Computed values

Q: What does r2SCAN give for RhSnCl5 (space group P212121)?
A: The V/N is 32 Å^3/atom.

Task: estimate the r²SCAN (on a learned potential's structures, which DFT didn't relax again where its forces were small, with any size correction from that potential's own relaxations) result for calcium orthogermanate (Ca2GeO4) (space group Fd-3m, no. 227) (ion: H, by: interstitial, directions: 1).
Answer: lowest energy barrier for long-range migration of interstitial H 0.23 eV

Q: What does HSE06 give for Ge12Si5 (space group Fd-3m, no. 227)?
A: The calculated minimum direct energy gap is 1.52 eV, the calculated electronic band gap E_g with SOC included is 1.51 eV, the volumetric mass density is 3.91 g cm⁻³ and the formation energy with respect to competing phases is 42 meV atom⁻¹.

Q: What does r²SCAN+rVV10 give for the (010) surface of YIn30MoSe40S8 (space group P1)?
A: The E_surf is 0.5 J/m^2.